pair of neutral Y and Ag atoms in vacuum, lowest electronic state found, positive if the Ag end is positive
functional: scalar-relativistic r²SCAN
dipole moment at a separation of 0.3 Å: 2.77 D
dipole moment at a separation of 0.35 Å: -1.35 D
dipole moment at a separation of 0.4 Å: 1.38 D
dipole moment at a separation of 0.45 Å: -1.65 D
dipole moment at a separation of 0.5 Å: -1.90 D
dipole moment at a separation of 0.6 Å: -3.97 D